According to DFT-r2SCAN, Re_Ga in monoclinic Ga2O3 (gallium site having 6 oxygen neighbours, mean distance 2.00 Å, excess of spin-up over spin-down worth 0 μB at charge +4 and 1 μB at charge +3, charge +4 relaxed to a metastable form) (remark: one charge would lose its carrier to a band; such barriers missed their lab check, and real ones can be far lower) has a Marcus barrier for electron capture in charge state +4 of 1.48 eV. At the DFT-HSE06 level, the O_C–H_i pair in 4H-SiC (hexagonal C site, spin moment 0 μB in charge state +3 and 1 μB in charge state +2) (remark: one charge is never the lowest (negative U); the pair isn't bound at some charges; other motions may carry the capture; the carrier moves to other atoms on the way, and a lower barrier may exist; one vibration describes it poorly; such barriers missed their lab check, and real ones can be far lower) shows a Marcus barrier for electron capture in charge state +3 of 0.25 eV. At the DFT-HSE06 level, the Mn_Ga–S_N pair in GaN (M_tot = 3 μ_B at q = +2, M_tot = 4 μ_B at q = +1) (remark: the pair isn't bound at some charges; such barriers missed their lab check, and real ones can be far lower) shows a Marcus barrier for electron capture in charge state +2 of 2.37 eV, a classical hole trapping barrier from configuration-coordinate potential energy curves, defect charge +1 before capture of 0.03 eV and a hole capture barrier from Marcus theory (initial charge state +1) of 0.03 eV. According to DFT-r2SCAN, the Nb_Hf–Si_Hf pair in baddeleyite-type HfO2 (M_tot = 0 μ_B at q = +1, M_tot = 1 μ_B at q = 0) (remark: such barriers missed their lab check, and real ones can be far lower) has a Marcus barrier for electron capture in charge state +1 of 0.04 eV. According to DFT-r2SCAN, the Cu_Zn–v_O pair in ZnO (M_tot = 0 μ_B at q = +1, M_tot = 1 μ_B at q = 0) (remark: one charge is never the lowest (negative U); one vibration describes it poorly; from an extrapolated curve; such barriers missed their lab check, and real ones can be far lower) has a Marcus barrier for electron capture in charge state +1 of 0.23 eV and a hole capture barrier from Marcus theory (initial charge state 0) of 0.01 eV. According to DFT-HSE06, C_O in ordered Hf0.5Zr0.5O2 (Pc, monoclinic) (1Hf+2Zr-coordinated O site (mean 2.11 Å), net spin polarization 0 μB in the 0 charge state and 1 μB in the -1 charge state, -1 state taken in its metastable configuration) (remark: one charge is never the lowest (negative U); a lower electronic state was found; other motions may carry the capture; one vibration describes it poorly; the host also self-traps holes; from an extrapolated curve; such barriers missed their lab check, and real ones can be far lower) has a hole capture barrier from Marcus theory (initial charge state -1) of 0.10 eV. According to DFT-r2SCAN, Ge on Si's site next to interstitial Si in diamond cubic Si (Fd-3m) (net spin 1 μB at charge +1 and 0 μB at charge 0, in a metastable form at charge +1) (remark: it has rearranged away from the named sites; one charge is never the lowest (negative U); one vibration describes it poorly; such barriers missed their lab check, and real ones can be far lower) has a Marcus barrier for electron capture in charge state +1 of 0.12 eV, a classical hole trapping barrier from configuration-coordinate potential energy curves, defect charge 0 before capture of 0.02 eV and a hole capture barrier from Marcus theory (initial charge state 0) of 0.02 eV. According to DFT-HSE06, the P_Si–v_Si pair in zinc blende Si0.5Ge0.5 (chemically ordered alloy, total spin moment of 2 μ_B in the -1 charge state and 1 μ_B in the -2 charge state) (remark: the same atoms are lower as another defect; the spin is unsure; such barriers missed their lab check, and real ones can be far lower) has a Marcus barrier for electron capture in charge state -1 of 0.01 eV and a hole capture barrier from Marcus theory (initial charge state -2) of 0.61 eV. According to HISS, N_O in m-ZrO2 (O site with Zr coordination number 3 and average bond distance 2.09 Å, supercell moment 0 μB for charge +1, 1 μB for charge 0) (remark: one charge is never the lowest (negative U); a lower electronic state was found; one vibration describes it poorly; the carrier changes its orbital on the way; the host also self-traps holes; from an extrapolated curve; such barriers missed their lab check, and real ones can be far lower) has a hole capture barrier from Marcus theory (initial charge state 0) of 0.10 eV. According to DFT-HSE06, the Zn_Al–v_N pair in AlN (M_tot = 0 μ_B at q = +2, M_tot = 1 μ_B at q = +1) (remark: such barriers missed their lab check, and real ones can be far lower) has a Marcus barrier for electron capture in charge state +2 of 1.94 eV, a classical hole trapping barrier from configuration-coordinate potential energy curves, defect charge +1 before capture of 0.02 eV and a hole capture barrier from Marcus theory (initial charge state +1) of 0.01 eV. At the DFT-r2SCAN level, the Ti_In–v_In pair in bixbyite In2O3 (Ia-3, cubic) (first In site 6-coordinate by O, mean 2.18 Å, second In site 6-coordinate by O, mean 2.19 Å, spin-only moments 1 μB (charge -1) and 0 μB (charge -2), charge -1 in a higher-lying local minimum) (remark: one charge is never the lowest (negative U); the host also self-traps holes; such barriers missed their lab check, and real ones can be far lower) shows a hole capture barrier from Marcus theory (initial charge state -2) of 0.02 eV.